First-principles data

monoclinic HfO2 [P2_1/c], C(O)–Ca(Hf) complex, charge 0, spin 1, on the O site with 3 Hf at a mean 2.08 Å, about C1 symmetry, nucleus: Hf with 6 O at 2.10 to 2.17 Å and 1 C at 2.34 Å, 2.34 Å from the atom with the most spin by DD-PBE0 on HSE06 geometries => Voronoi atomic spin population ρ 0.083 electrons
4H-SiC [P6_3mc], Sc(Si)–O(i) complex, 4H polytype, charge 0, spin 1/2, on the quasi-cubic site of Si, about Cs symmetry, nucleus: Si with 4 C at 1.84 to 1.93 Å, 4.8 Å from the atom with the most spin by PBEsol on HSE06 geometries => Voronoi atomic spin population ρ 0.011 electrons
ordered Hf0.5Zr0.5O2 [Pc], C(O)–C(O) complex, polar orthorhombic phase, Hf and Zr in alternate (001) planes, charge +1, spin 1/2, on the O site with 2 Hf and 2 Zr at a mean 2.19 Å and the O site with 2 Hf and 2 Zr at a mean 2.19 Å, about C1 symmetry, nucleus: Hf with 7 O at 2.05 to 2.26 Å, 4.72 Å from the atom with the most spin by DFT-HSE06 (remark: this charge is never the stable one) => Voronoi atomic spin population ρ 0.004 electrons, N_d↑ − N_d↓ in the atom's PAW sphere 0.004 electrons
m-ZrO2, Nb(Zr)–Si(Zr) complex, charge 0, spin 1/2, about C1 symmetry, nucleus: Zr with 7 O at 2.03 to 2.31 Å, 3.94 Å from the atom with the most spin by DFT-HSE06 => Voronoi atomic spin population ρ 0.005 electrons, s-projected spin magnetization within the atom's PAW sphere 0.001 electrons, N_d↑ − N_d↓ in the atom's PAW sphere 0.003 electrons
3C-GaP, Cd(Ga)–V(P) complex, charge +1, spin 1/2, about Cs symmetry, nucleus: Ga with 4 P at 2.36 to 2.39 Å, 3.68 Å from the atom with the most spin, mean of 2 alike, the higher in isotropic coupling's size of 2 such by r²SCAN on HSE06 geometries (remark: this charge is never the stable one) => Voronoi atomic spin population ρ 0.007 electrons
cassiterite (SnO2), Hg(Sn), charge 0, spin 1, about D2h symmetry, nucleus: Sn with 6 O at 2.06 to 2.07 Å, 5.73 Å from the atom with the most spin, mean of 8 alike by r²SCAN on HSE06 geometries => Voronoi atomic spin population ρ 0.000 electrons
ZrSiO4 [I41/amd], P on Si's site next to P on Si's site, charge +1, spin 1/2, about Cs symmetry, nucleus: Zr with 8 O at 2.18 to 2.37 Å, with the most spin by r²SCAN on HSE06 geometries (remark: this charge is never the stable one) => Voronoi atomic spin population ρ 0.628 electrons
wurtzite AlN, Hf(Al)–Sc(Al) complex, charge -1, spin 1, about Cs symmetry, nucleus: Sc with 4 N at 2.09 to 2.15 Å, part of the defect, 2.79 Å from the atom with the most spin by r²SCAN on HSE06 geometries => Voronoi atomic spin population ρ 0.551 electrons
cubic diamond (C), Al(C)–B(C) complex, charge -1, spin 1/2, about C3v symmetry, nucleus: C with 4 C at 1.53 to 1.55 Å, 2.57 Å from the atom with the most spin, mean of 6 alike by r²SCAN on HSE06 geometries => Voronoi atomic spin population ρ 0.005 electrons
beta-Si3N4 [P63/m], Al on Si's site next to Hf on Si's site, charge 0, spin 1/2, about Cs symmetry, nucleus: Hf with 5 N at 1.97 to 2.78 Å, part of the defect, 2.02 Å from the atom with the most spin by DD-PBE0 on HSE06 geometries => Voronoi atomic spin population ρ -0.007 electrons
hexagonal La2O3, Hf(La)–V(O) complex, charge 0, spin 1/2, on the O site with 4 La at a mean 2.39 Å, about Cs symmetry, nucleus: La with 7 O at 2.37 to 2.78 Å, 3.86 Å from the atom with the most spin by PBEsol on HSE06 geometries (remark: this charge is never the stable one) => Voronoi atomic spin population ρ 0.045 electrons
diamond-cubic Ge, S(Ge)–V(Ge) complex, at the measured lattice, charge +1, spin 1/2, about Cs symmetry, nucleus: Ge with 4 Ge at 2.44 to 2.47 Å, 4.19 Å from the atom with the most spin, mean of 2 alike by DFT-HSE06 (remark: probably depends on the cell's size; sensitive to the k-mesh) => Voronoi atomic spin population ρ 0.038 electrons, s-projected spin magnetization within the atom's PAW sphere 0.002 electrons, N_p↑ − N_p↓ in the atom's PAW sphere 0.021 electrons, N_d↑ − N_d↓ in the atom's PAW sphere 0.001 electrons
hafnon (HfSiO4), Co(Hf), charge -2, spin 3/2, about Cs symmetry, nucleus: Co with 6 O at 2.05 to 2.33 Å, part of the defect and with the most spin by r²SCAN on HSE06 geometries => Voronoi atomic spin population ρ 2.761 electrons
bixbyite Y2O3, Cu(Y), charge -1, spin 1/2, on the Y site with 6 O at a mean 2.28 Å, about C1 symmetry, nucleus: Y with 6 O at 2.24 to 2.33 Å, 3.57 Å from the atom with the most spin by DFT-HSE06 => Voronoi atomic spin population ρ 0.001 electrons, N_p↑ − N_p↓ in the atom's PAW sphere 0.001 electrons, N_d↑ − N_d↓ in the atom's PAW sphere 0.001 electrons
diamond cubic Si [Fd-3m], interstitial Ca, charge 0, spin 1, about C3v symmetry, nucleus: Si with 4 Si at 2.34 to 2.49 Å and 1 Ca at 2.82 Å, 2.82 Å from the atom with the most spin, mean of 3 alike by PBEsol on HSE06 geometries (remark: probably depends on the cell's size) => Voronoi atomic spin population ρ 0.044 electrons
zincblende Si0.5Ge0.5, Sn(Ge)–V(Si) complex, an ordered alloy, charge -1, spin 1/2, about Cs symmetry, nucleus: Si with 3 Ge at 2.39 to 2.45 Å and 1 Sn at 2.73 Å, 4.29 Å from the atom with the most spin, mean of 2 alike by DD-PBE0 on HSE06 geometries (remark: sensitive to the k-mesh) => Voronoi atomic spin population ρ 0.070 electrons